Simulation summary

A neutral vacancy on the Zr sublattice (V_Zr) in Pd9Zr2Ca [P4/mmm] (24-atom cell) was studied in PBEsol, where its density of states within about 0.4 eV of the Fermi energy equals 0.744 states/eV per atom.
Within optB88-vdW, CuAg2 [P4/mmm] is found to have a density of states within about 0.4 eV of the Fermi energy of 0.267 states/eV per atom.
A neutral vacancy on the As sublattice (V_As) in Cu3AsTe4 [I-42m] (32-atom cell) was studied in HSE06, where its density of states within about 0.4 eV of the Fermi energy equals 0.371 states/eV per atom.
A neutral Pt antisite on the Si site (Pt_Si) (site 2 of 3) in Pt3RuCa2Si4 [P-4m2] (30-atom cell) was studied in HSE06, where its density of states within about 0.4 eV of the Fermi energy equals 0.312 states/eV per atom.
Within TM, SrRh2Ga2 [I4/mmm] is found to have a density of states within about 0.4 eV of the Fermi energy of 0.345 states/eV per atom.
Within HSE12, Nb5TiC3 [R3] is found to have a density of states within about 0.4 eV of the Fermi energy of 0.363 states/eV per atom.
In-site Zn (Zn_In) (next to 3 Pd, 2 Pt and 6 Ti) in In2PdPtTi2 [P-6m2] (1 in 12) was studied in PBEsol, where its density of states within about 0.4 eV of the Fermi energy equals 0.702 states/eV per atom.
Re substituting for W (next to 1 S and 5 Se) in TaW3S3Se5 [P1] (1 in 6) was studied in rVV10, where its density of states within about 0.4 eV of the Fermi energy equals 0.318 states/eV per atom.